Calculated properties

With RPBE at r2SCAN's lattice, we obtain for the C–Na complex (C<sub>Si</sub>–Na<sub>i</sub>) in alpha-quartz SiO<sub>2</sub> (charge +1, C1 symmetry, local vibrational mode: the 2nd highest of 5, in a phonon gap) (remark: its lab check passed, but had no case like this) a harmonic wavenumber of 942 cm-1. With rev-vdW-DF2, we obtain for the band of the O-H stretch of hydrogen-bonded OH bonded to two Hf (the higher in wavenumber of 2 such; one mode per cell) on amorphous HfO2 with 6.7 OH per nm² (1.2 nm² cell) (remark: such values missed their lab check in r2SCAN+rVV10; one small patch, and a learned potential made the glass) a harmonic wavenumber of 3332 cm-1. With rev-vdW-DF2, we obtain for the band of the bend of OH bonded to Hf (mixed with the bend of OH bonded to two Al; one mode per cell) at the reacting site after the step O-HfCl3* + H2O → O-HfCl2(OH)* + HCl (earlier: HfCl4 binds at O-H and loses Cl as HCl) on α-Al<sub>2</sub>O<sub>3</sub>(0001) (hydroxylated, bridging OH: 15.3 nm⁻²) (simulation cell of 1.4 nm²) (remark: such values missed their lab check in r2SCAN+rVV10; the product may have lower forms; less sure, as it couples to atoms that were held) a harmonic wavenumber of 487 cm-1. Calculations on gaseous Rh(NO)⁻ (doublet, anion of: nitrosylrhodium) with ωB97X-D3(BJ) yield a harmonic wavenumber (mode 1 of 3 in ascending order) of 250 cm-1, a harmonic wavenumber (mode 2 of 3 in ascending order) of 729 cm-1 and a harmonic wavenumber (mode 3 of 3 in ascending order) of 1637 cm-1. Calculations on the band of the bend of CH bonded to three C (the lower in wavenumber of 2 such; 8 modes per cell) on diamond(100)-(2×1), with one H on each dimer atom (simulation cell of 1.0 nm²) with r2SCAN+rVV10 (remark: less sure, as it couples to atoms that were held) yield a harmonic wavenumber (intensity-weighted mean) of 1155 cm-1 and a harmonic wavenumber with D in place of H of 960 cm-1. With HSE06 at r2SCAN's lattice, we obtain for the vacancy–H complex (Vac<sub>N</sub>–H<sub>i</sub>) in AlN (charge +2, C3v symmetry, local vibrational mode: the only one, 2-fold degenerate) (remark: the H fills the vacancy) a harmonic wavenumber of 958 cm-1. With r2SCAN+rVV10, we obtain for the band of the umbrella of SiH3 bonded to Si (one mode per cell) at the reacting site after the step SiH4(g) → SiH3* + H* (at an atom of a step's edge and the lower terrace's nearest (bare Si and bare C); with very narrow terraces) on otherwise H-covered 4H-SiC(000-1) with bilayer steps (2.6 nm² cell) (remark: the product may have lower forms) a harmonic wavenumber of 892 cm-1 and a harmonic wavenumber with D in place of H of 666 cm-1. With PBEsol at r2SCAN's lattice, we obtain for interstitial O in bixbyite In2O3 [Ia-3] (charge +2, C1 symmetry, local vibrational mode: the 2nd highest of 2, an asymmetric O-O-O stretch) (remark: its lab check passed, but had no case like this) a harmonic wavenumber of 743 cm-1. Calculations on gaseous AlH3⁻ (doublet, anion of: aluminium trihydride) with ωB97X-D3(BJ) yield a harmonic wavenumber (mode 1 of 6 in ascending order) of 633 cm-1, a harmonic wavenumber (mode 2 of 6 in ascending order) of 765 cm-1, a harmonic wavenumber (mode 3 of 6 in ascending order) of 765 cm-1, a harmonic wavenumber (mode 4 of 6 in ascending order) of 1694 cm-1, a harmonic wavenumber (mode 5 of 6 in ascending order) of 1694 cm-1 and a harmonic wavenumber (mode 6 of 6 in ascending order) of 1713 cm-1. With r2SCAN meta-GGA, we obtain for Fe on Ga's site next to Si on Ga's site in wurtzite GaN [P63mc] (charge +1, C1 symmetry, local vibrational mode: the 7th highest of 7, in a phonon gap) (remark: its lab check passed, but had no case like this) a harmonic wavenumber of 393 cm-1 and a harmonic wavenumber (³⁰Si in place of ²⁸Si at the defect's Si) of 387 cm-1. Calculations on the band of the up-and-down vibration of H bonded to three Ru (one mode per cell) at the reacting site before the step Cl* + H* → HCl (earlier: HCl dissociates at a bond to H) on Ru(0001) with no preadsorbed species (simulation cell of 1.0 nm²) with GGA-PBEsol (remark: such values missed their lab check in r2SCAN+rVV10) yield a harmonic wavenumber of 1128 cm-1. Calculations on the band of the bend of NH bonded to two Si (2 modes per cell) at the reacting site before the step N-H* + Si(nPr)Cl3 → N-Si(nPr)Cl2* + HCl on β-Si3N4(0001) with 6.0 NH2 and 6.0 NH per nm² (1.5 nm² cell) with r2SCAN+rVV10 (remark: such values missed their lab check in r2SCAN+rVV10) yield a harmonic wavenumber (intensity-weighted mean) of 1211 cm-1 and a harmonic wavenumber with D in place of H of 1016 cm-1.